compound	symmetry	case	method	remark	result
Mg3(BO3)F3	P63/m	O vacancy	r2SCAN with HSE06 band edges	further charges may be stable	transition level above valence band (+2/+1) 3.39 eV; transition level below conduction band (+2/+1) 4.20 eV; transition level above valence band (+1/0) 3.95 eV; transition level below conduction band (+1/0) 3.64 eV; transition level above valence band (0/-1) 6.94 eV; transition level below conduction band (0/-1) 0.65 eV
Sc2GeTe4	C2/m	point defect Sc_{i}	HSE06 hybrid DFT	-	transition level above valence band (+3/+2) 0.63 eV; transition level below conduction band (+3/+2) 0.17 eV
KLaTe2	R-3m	F on Te's site	HSE06 hybrid DFT	-	transition level above valence band (+1/0) 2.14 eV; transition level below conduction band (+1/0) 0.06 eV
Sr9Cu2Zn4O14	C2/m	Cu on Zn's site, site 4i at 0.4 0 0.46	DD-RSH-CAM	further charges may be stable	transition level above valence band (0/-1) 4.13 eV; transition level below conduction band (0/-1) 0.66 eV